Q: What does r2SCAN give for Co1 Cu1 Sn4 in R-3m, No. 166?
A: The mean atomic volume is 20.6 Å³ per atom.